First-principles data

PBEsol gives CoRu2Si6 [Immm] (lattice fixed to that of CoNi2Si6) a mean distance to the nearest neighbour of 2.251 Å and a mean distance from the Ru site to its 8 nearest neighbours of 2.365 Å. PBEsol predicts that wurtzite AlP (+2% (0001) biaxial strain, out-of-plane dimension fixed) has a mean distance to the nearest neighbour of 2.394 Å, a shortest distance from P to its first shell of neighbours of 2.394 Å and a longest distance from P to its first shell of neighbours of 2.401 Å. PBEsol gives a free-standing 2D crystal of CdI2 (isotropic in-plane strain of +1.6%) a mean distance to the nearest neighbour of 2.991 Å, a height between the outermost atoms of 3.351 Å, a shortest distance from I to its first shell of neighbours of 2.991 Å and a longest distance from I to its first shell of neighbours of 2.991 Å. PBEsol predicts that BaSrTi2O6 [I4mm] (+2% (100) biaxial strain, out-of-plane dimension fixed) has a mean distance to the nearest neighbour of 2.079 Å, a shortest distance from Ti to its first shell of neighbours of 1.834 Å and a longest distance from Ti to its first shell of neighbours of 2.229 Å.